{"formula": "HfO2", "case": "recoiling Hf atom, monoclinic baddeleyite structure, axes a < b < c, β = 99°, bonded to 7 O, 192-atom cell at 0 K, kicked about 3° off the line of one of its bonds, towards that neighbour, 3° from pointing at a bonded neighbour, 112° from the c axis, on a line that passes 0.2 Å from the O atom 2.0 Å ahead", "xc": "r2SCAN molecular dynamics", "farthest excursion of the struck atom (after a recoil of 42.8 eV) [Å]": 2.77, "farthest excursion of the struck atom (after a recoil of 46.9 eV) [Å]": 2.99, "farthest excursion of the struck atom (after a recoil of 51.4 eV) [Å]": 3.32}
{"formula": "AlN", "sg": "P6₃mc, hexagonal", "case": "aluminum recoil atom, wurtzite structure, bonded to 4 N, 192-atom cell at 0 K, kicked along [-0.52 1 -0.48 0.13], 41° from pointing at a bonded neighbour, on a line that passes 0.4 Å from the Al atom 3.1 Å ahead", "xc": "r2SCAN molecular dynamics", "farthest excursion of the struck atom (after a recoil of 11.9 eV) [Å]": 1.72, "farthest excursion of the struck atom (after a recoil of 14.3 eV) [Å]": 1.91, "farthest excursion of the struck atom (after a recoil of 17.2 eV) [Å]": 2.08, "farthest excursion of the struck atom (after a recoil of 20.6 eV) [Å]": 2.23, "farthest excursion of the struck atom (after a recoil of 24.8 eV) [Å]": 2.36, "farthest excursion of the struck atom (after a recoil of 29.7 eV) [Å]": 2.50}